Computed values

[HSE06] Y3Ni4Ge4 (space group Immm): DOS near EF (about ±0.4 eV) = 0.356 states/eV per atom
[r2SCAN] Al3 Lu9 O2 S1 (space group P-3m1): DOS near EF (about ±0.4 eV) = 0.638 states/eV per atom
[r2SCAN] Mo4 V9 (space group R-3m): DOS near EF (about ±0.4 eV) = 0.890 states/eV per atom
[mTASK] Au2 Co1 In1 Pd1 (space group P3m1): DOS near EF (about ±0.4 eV) = 0.427 states/eV per atom, highest spin moment of any atom = 2.291 μB
[PBEsol] Al1 Ni1 Pd1 Si1 Sr1 (space group Pma2): DOS near EF (about ±0.4 eV) = 0.617 states/eV per atom
[HISS] Al1 Ru3 Sn1 Y1 (space group P63/mmc): DOS near EF (about ±0.4 eV) = 0.529 states/eV per atom
[r2SCAN] Cu2 O6 Sn3 Zn1 (space group P4mm), on the lattice of Cd2Sn3ZnO6: DOS near EF (about ±0.4 eV) = 0.278 states/eV per atom
[r2SCAN] Co4CuSe8 (space group F-43m), -1.2% uniaxial strain along [001]: DOS near EF (about ±0.4 eV) = 0.503 states/eV per atom, strain energy per atom = 0.540 meV per atom, σ (uniaxial, tension positive) = -0.800 GPa
[PBEsol] ZrCo5NiGe6 (space group Cmm2), -1% biaxial strain in the (010) plane: DOS near EF (about ±0.4 eV) = 0.707 states/eV per atom, spin polarization near EF = 1.12 %, highest spin moment of any atom = 0.148 μB, strain energy per atom = 3.470 meV per atom, average in-plane normal stress (+ tensile, − compressive) = -4.271 GPa
[LDA] PdCrO4 (space group Cmmm), spins 120° spiral: DOS near EF (about ±0.4 eV) = 0.444 states/eV per atom, highest spin moment of any atom = 1.230 μB
[r2SCAN] Ag1 Cd1 Mg1 Sc3 (space group I4/mmm), -1% biaxial strain in the (110) plane: DOS near EF (about ±0.4 eV) = 0.869 states/eV per atom, strain energy per atom = 1.420 meV per atom, average in-plane normal stress (+ tensile, − compressive) = -0.958 GPa
[rev-vdW-DF2] pyrite-type PtSb2 (space group Pa-3): DOS near EF (about ±0.4 eV) = 0.210 states/eV per atom